crystal, space group, system, theory, remark, energy per atom referenced to the Cm-ordered phase with 40% unlike pairs [meV per atom]
Al2In2S3Se, C2/m, "ordered, space group C2/m, 60% unlike pairs", vdW-DF-cx, doubtful: it includes the strain energy of another functional's geometry, -10.64